HSE06 gives Ag₇Ga in Fmmm, orthorhombic (remark: without LO-TO splitting) a highest optical phonon frequency at Γ of 159 cm-1.

PBEsol gives Ag₃Al₂Sr in P6/mmm, hexagonal (remark: without LO-TO splitting) a highest optical phonon frequency at Γ of 278 cm-1.

PBEsol gives AlC₂GeTi₄ in P-6m2, hexagonal (remark: without LO-TO splitting) a highest optical phonon frequency at Γ of 657 cm-1.

SevenNet-0 (machine-learned potential) predicts that AuIn₃Zr₄ in P4/mmm, tetragonal (remark: without LO-TO splitting) has a highest optical phonon frequency at Γ of 154 cm-1.

PBEsol gives GeP₄SnSr₂ in I-4, tetragonal (remark: without LO-TO splitting) a highest optical phonon frequency at Γ of 374 cm-1.

PBEsol predicts that Pb3GeO5 in P-43m (remark: without LO-TO splitting) has a highest optical phonon frequency at Γ of 722 cm-1.

SevenNet-l3i5 (machine-learned potential) gives RbLi2LaCl6 in R-3 (remark: without LO-TO splitting) a highest optical phonon frequency at Γ of 274 cm-1.

LDA predicts that Fe₃Ta₂Ti in P4/mmm, tetragonal (remark: without LO-TO splitting) has a highest optical phonon frequency at Γ of 284 cm-1.

rev-vdW-DF2 predicts that SSeSn in P6₃mc, hexagonal (+3% (0001) biaxial strain) (remark: without LO-TO splitting) has a highest optical phonon frequency at Γ of 289 cm-1.

PET-OMat-S+D3(BJ) (machine-learned potential) gives Cl₇FeS in P1, triclinic (remark: without LO-TO splitting) a highest optical phonon frequency at Γ of 451 cm-1.

PBEsol predicts that Cd4SnSiO8 in P2/m (remark: without LO-TO splitting) has a highest optical phonon frequency at Γ of 762 cm-1.

PET-OMAD-S (machine-learned potential) gives Hf2Si2CGe3 in Cmm2 (remark: without LO-TO splitting) a highest optical phonon frequency at Γ of 740 cm-1.

PBEsol gives F₂HLi in R-3m, rhombohedral (+3% (11-20) biaxial strain) (remark: without LO-TO splitting) a highest optical phonon frequency at Γ of 1780 cm-1.

r2SCAN+D3(BJ) gives C₉H₈BrNO in P-1, triclinic (pressurized to 6 GPa) (remark: without LO-TO splitting) a highest optical phonon frequency at Γ of 3263 cm-1.

PET-MAD-S 1.6 (machine-learned potential) gives BaZnIn6 in P4/mmm (remark: without LO-TO splitting) a highest optical phonon frequency at Γ of 179 cm-1.

HISS predicts that Al5PtPd2 in I4/mmm (remark: without LO-TO splitting) has a highest optical phonon frequency at Γ of 359 cm-1.